monoclinic ordered GaP₀.₄As₀.₆ in Cm, (010) surface, 7.9 Å thick film
functional: MACE-MPA-0 (machine-learned potential)
surface energy γ: 0.61 J/m2

hexagonal Sr₃CrN₃ in P6₃/m, (0001) surface, 13.0 Å thick film
functional: PET-OMat-S (machine-learned potential)
surface energy γ: 0.47 J/m2

SiC in P3m1, (11-20) surface, 9.3 Å film
functional: PET-OMat-S (machine-learned potential)
surface energy γ: 2.67 J/m2
measured: SiC (hexagonal, P63mc): mean surface energy = 3 J/m²

rhombohedral Al₂CTe in R3m, (112̄0) surface, 3.6 Å thick film
functional: DFT-PBE
remark: doubtful: it includes the strain energy of another functional's geometry
surface energy γ: 0.41 J/m2

tetragonal Cd₂ZnSe₃ in I4̄m2, (100) surface, 4.3 Å thick film
functional: PET-OMAD-S (machine-learned potential)
surface energy γ: 0.30 J/m2

orthorhombic ordered Sn₀.₅Ge₀.₅O₂ in Pmn2₁, (100) surface, 4.6 Å thick film
functional: rigid-ion Morse (force field)
surface energy γ: 2.55 J/m2

orthorhombic AlB₂N₃ in Imm2, (100) surface, 6.8 Å thick film
functional: DFT (LDA)
remark: doubtful: it includes the strain energy of another functional's geometry
surface energy γ: 2.18 J/m2

orthorhombic TiVSi₄ in Amm2, (010) surface, 3.5 Å thick film
functional: DFT-PBE
surface energy γ: 2.01 J/m2

TiSi2-type TiGe₂, (010) surface, 6.4 Å thick film
functional: DFT (LDA)
remark: doubtful: it includes the strain energy of another functional's geometry
surface energy γ: 1.53 J/m2

In2Ga3Sb5 in Imm2, (100) surface, 6.7 Å film
functional: MACE-MPA-0 (machine-learned potential)
surface energy γ: 0.40 J/m2

orthorhombic SrMgF₄ in Cmc2₁, (010) surface, 22.1 Å thick film
functional: SevenNet-l3i5 (machine-learned potential)
surface energy γ: 0.39 J/m2

cubic Na₂S in Fm3̄m, (110) surface, 20.3 Å thick film
functional: MACE-MPA-0+D3(BJ) (machine-learned potential)
surface energy γ: 0.64 J/m2

rhombohedral ZrNbCN in R3m, (112̄0) surface, 4.8 Å thick film
functional: SevenNet-0 (machine-learned potential)
surface energy γ: 2.30 J/m2

monoclinic Nb₂S₅ in C2, (100) surface, 19.5 Å thick film
functional: optB86b-vdW
remark: doubtful: it includes the strain energy of another functional's geometry
surface energy γ: 0.30 J/m2

tetragonal Ni₂Au₃Al₃ in P4mm, (110) surface, 6.9 Å thick film
functional: DFT-r2SCAN
surface energy γ: 0.98 J/m2

CdHg4S5 in Imm2, (100) surface, 4.2 Å film
functional: PET-OMat-S (machine-learned potential)
surface energy γ: 0.15 J/m2

PbGeSSe in Pmn21, (100) surface, 8.0 Å film
functional: DFT (LDA)
remark: doubtful: it includes the strain energy of another functional's geometry
surface energy γ: 0.37 J/m2

CoCuSi2 in Pmn21, (100) surface, 6.8 Å film
functional: PET-OMat-S (machine-learned potential)
surface energy γ: 1.54 J/m2

tetragonal Sr₂HfSnO₆ in I4/m, (100) surface, 8.5 Å thick film
functional: MACE-MPA-0+D3(BJ) (machine-learned potential)
surface energy γ: 1.53 J/m2

cubic FeIr₃ in Pm3̄m, (111) surface, 4.3 Å thick film
functional: DFT-PBE
remark: doubtful: it includes the strain energy of another functional's geometry
surface energy γ: 2.31 J/m2

cubic PdAl₂ in Fm3̄m, (311) surface, 7.1 Å thick film
functional: DFT (LDA)
remark: doubtful: it includes the strain energy of another functional's geometry
surface energy γ: 1.78 J/m2

fluorite-type ScH₂, (110) surface, 8.4 Å thick film
functional: DFT (LDA)
remark: doubtful: it includes the strain energy of another functional's geometry
surface energy γ: 1.56 J/m2

Cd3Zn2S3Se2 in R3m, (11-20) surface, 8.1 Å film
functional: DFT-r2SCAN
surface energy γ: 0.38 J/m2

hexagonal NbMoAs₂ in P6̄m2, (112̄0) surface, 9.5 Å thick film
functional: DFT-PBEsol
surface energy γ: 1.43 J/m2

B20 CoSi, (001) surface, 4.4 Å thick film
functional: PET-OMAD-S (machine-learned potential)
surface energy γ: 2.22 J/m2

tetragonal LaFeGe₃ in I4mm, (100) surface, 8.6 Å thick film
functional: SevenNet-0 (machine-learned potential)
surface energy γ: 0.85 J/m2

GeSi2N4 in P21/m, (010) surface, 7.4 Å film
functional: DFT-PBE
remark: doubtful: it includes the strain energy of another functional's geometry
surface energy γ: 2.40 J/m2

tetragonal CaMnSn in P4/nmm, (100) surface, 8.9 Å thick film
functional: CHGNet 0.3.0 (machine-learned potential)
remark: not the ground state
surface energy γ: 0.64 J/m2

orthorhombic LaMnSi₂ in Cmcm, (001) surface, 6.0 Å thick film
functional: DFT-PBEsol
surface energy γ: 1.54 J/m2

trigonal ordered In₀.₅Ga₀.₅Sb in P3m1, (112̄0) surface, 6.7 Å thick film
functional: r²SCAN+rVV10
remark: doubtful: it includes the strain energy of another functional's geometry
surface energy γ: 0.53 J/m2

PdSe2 in Pa-3, (110) surface, 8.8 Å film
functional: DFT (LDA)
remark: doubtful: it includes the strain energy of another functional's geometry
surface energy γ: 0.77 J/m2

orthorhombic PtNiSn₂ in Pnnm, (010) surface, 7.1 Å thick film
functional: DFT-PBE
surface energy γ: 0.93 J/m2